1. Si(100)-2×1:H, with a single H on every dimer atom, reaction MoO2(acac)2 → MoC10H14O5* + O* (MoO2(acac)2 = bis(acetylacetonato)dioxomolybdenum), 2.36 nm² surface unit cell, gas-phase pressure of 10 Pa: transition-state theory on r2SCAN+rVV10 (remark: this method missed its lab check on sticking probabilities) Arrhenius activation energy of the reaction from the adsorbed state (250 °C) 0.60 eV, log10 of the prefactor of the reaction from the adsorbed state in s⁻¹ (250 °C) 11.5, log10 of the rate constant of the reaction from the adsorbed state in s⁻¹ (250 °C) 5.7, log10 of the forward rate per site in s⁻¹, ignoring the reverse reaction (250 °C) -1.5
2. bare W(110), reaction [C3H4F3S]* + MoCl5 → Cl* + [C3H4F3S]MoCl4* at a full inhibitor layer of CF3C2H4SH (bound by CF3C2H4SH → C3H4SF3* + ½ H2; 6.1 per nm²), less one molecule per cell,, 1.48 nm² cell: optB88-vdW//r2SCAN+rVV10 (remark: not checked against measurements; the reference layer relaxed to a lower form; the top may be a constrained point on the way into the layer) transition-state energy (relative to the separated reactants) 0.59 eV
3. amorphous HfO2 with 6.7×10¹⁴ OH/cm², reaction HfCl4 → HfCl3* + Cl* at a full inhibitor layer of methanethiol (bound by MeSH + OH* → CH3S* + H2O; 3.3 per nm²), 1.19 nm² surface unit cell, gas-phase pressure of 10 Pa: transition-state theory on ωB97M-V//r2SCAN+rVV10 (remark: not checked against measurements; from a constrained structure, not a true saddle; one patch of a glass that a learned potential made; the constraint may raise the top; the product can fall back, so it assumes a further step that takes 1 s; with estimated vibrations) log10 of the net rate per site in s⁻¹, ignoring competing reactions (150 °C) -0.9, log10 of the net rate per site in s⁻¹, ignoring competing reactions (250 °C) -0.6, log10 of the net rate per site in s⁻¹, ignoring competing reactions (350 °C) -0.7
4. β-Si3N4(0001) with 6.0 OH and 6.0 NH per nm², carrying the product of O-H* + Mo(C6H6)2 → O-Mo(C6H6)(C6H6·H)*, reaction Mo(C6H6)(C6H6·H)* + H2 → Mo(C6H6·H)(H2)* + C6H6 (with the co-reactant's H-H bond parted), 1.50 nm² surface unit cell, gas-phase pressure of 10 Pa: transition-state theory on r2SCAN+rVV10 (remark: not checked against measurements; a lower path may exist; a structure isn't fully relaxed; its electronic state is in doubt; the saddle may be that of another motion; the slab has a lower form) Arrhenius activation energy of the reaction from the adsorbed state (250 °C) 0.88 eV, log10 of the prefactor of the reaction from the adsorbed state in s⁻¹ (250 °C) 12.2, log10 of the rate constant of the reaction from the adsorbed state in s⁻¹ (250 °C) 3.7, log10 of the reverse rate constant in s⁻¹ (250 °C) 4.9, log10 of the reaction probability per collision (250 °C) -9.2